AlN doped to 10^16.5 cm⁻³ with magnesium, grown at 650 °C in 10^0 bar of hydrogen with the anion chemical potential a fraction 1 of the way from the anion-poor to the anion-rich limit, and subsequently annealed at 650 °C
functional: VASP (PBEsol with hybrid band edges)
remark: hydrogen from H2 or its compound with the anion, whichever gives it the lower chemical potential
acceptor ionization energy: 1.22 eV

crystal of MoS2 grown at anion share 0.7 and a temperature of 1100 °C, with niobium doping of 10^20.7 per cm³
functional: HSE06 with charged-cell correction
acceptor ionization energy: 0.167 eV